W4Ti3B8 in P42mc, No. 105 | DFT (r2SCAN) | cell volume per atom: 9.9 A^3/atom
Fe4CuAl8 in I4/mmm, no spin | DFT (r2SCAN) | cell volume per atom: 12.3 A^3/atom
AlPO4 in Fd-3m, No. 227 | hybrid DFT (HSE06) | computed minimum direct band gap: 6.77 eV
HfCo3B2 in P6/mmm | DFT (r2SCAN) | crystal density: 10.41 g/cm3 | E_coh per atom: 5.98 eV/atom | density of states at the Fermi level: 0.327 per eV per atom
ScHfPt6 in P4/mmm | DFT (r2SCAN) | formation energy per atom: -1.15 eV/atom
PdSiS3 in Pmma | hybrid DFT (HSE06) | computed energy band gap: 2.07 eV
Rh2Y3Sb3 in P21/m, No. 11 | DFT (r2SCAN) | cell volume per atom: 23.5 A^3/atom
beta-Mn-type Al2Mo3C, (110) face | DFT (r2SCAN) | work function Φ: 4.35 eV
ZnNi6Co in Fm-3m, No. 225, double counting: fixed, kelvin: 600 | PBEsol+DMFT at 600 K with a fixed double counting | magnetic-ion PDOS normalized to the total DOS at the poorer DMFT gap edge (0 when the gap is absent or determined by a wide band): 0.00 %
Nb2Fe2La5Si2N7 in I4/mmm, No. 139, (001) face | DFT (r2SCAN) | surface energy γ: 0.93 J/m²
Mg2V3O8 in P63mc | r2SCAN+U | cell volume per atom: 10.5 A^3/atom
CaCd11Al12As12S12 in R3m | r2SCAN+rVV10 | magnetic moment per atom: 0.00 Bohr magnetons per atom
MnLi3O4 in Pmn21, No. 31 | DFT (r2SCAN) | cell volume per atom: 10.3 A^3/atom
RuLu2O5 in P63/mmc, No. 194 | DFT (r2SCAN) | formation energy per atom: -2.69 eV/atom
IrMnGe in P-62m, No. 189 | r2SCAN+rVV10 | formation energy per atom: -0.42 eV/atom
WGe2 in Pnma, No. 62, (210) face | DFT (r2SCAN) | work function Φ: 4.62 eV